Calculated properties

Formula	Method	Remark	Result
gas-phase reaction Cu(NMe2) → CuH + MeN=CH2	r²SCAN-D4//PBE0-D3(BJ)	not checked against measurements	molar enthalpy of reaction, Δ_rH_m, at 298 K 75.9 kJ/mol
gas-phase protolysis Al(CH3CH(CH3)O)(CH3)2 + HCl → Al(CH3CH(CH3)O)(CH3)Cl + CH4	r²SCAN-D4//ωB97X-D3(BJ)	-	H(products) − H(reactants) at 298 K -171.8 kJ/mol
gas-phase reaction BH2OH → BH2O + H	r²SCAN-D4//PBE0-D3(BJ)	not checked against measurements	298 K enthalpy of reaction 387.6 kJ/mol
gas-phase reaction AlCl2(NiPr2) → AlCl2(NHiPr) + propene	r²SCAN-D4//PBE0-D3(BJ)	not checked against measurements	molar enthalpy of reaction, Δ_rH_m, at 298 K 60.0 kJ/mol
gas-phase reaction InCl2(NHEt) → InHCl2 + HN=CHMe	PBE0-D3(BJ)	not checked against measurements	molar enthalpy of reaction, Δ_rH_m, at 298 K 97.3 kJ/mol; entropy change of the reaction at 298 K and 1 bar 159 J/(mol K)
gas-phase ligand-exchange reaction Si(CH3)4 + SiH2Cl2 → SiCl(CH3)3 + SiH2ClCH3	CCSD(T)//ωB97X-D3(BJ)	not checked against measurements	H(products) − H(reactants) at 298 K -25.0 kJ/mol
gas-phase reaction MoBr4 → MoBr3 + Br	optB88-vdW//PBE0-D3(BJ)	not checked against measurements	298 K enthalpy of reaction 306.7 kJ/mol
gas-phase reaction ZnH(NHtBu) → Zn + tBuNH2	PBE0-D3(BJ)	not checked against measurements	molar enthalpy of reaction, Δ_rH_m, at 298 K 1.1 kJ/mol; entropy change of the reaction at 298 K and 1 bar 107 J/(mol K)